First-principles data

Sc₂Pd₃ZnSi₄ (P4̄m2, no. 115); r²SCAN (remark: without LO-TO splitting); highest zone-center phonon: 396 cm-1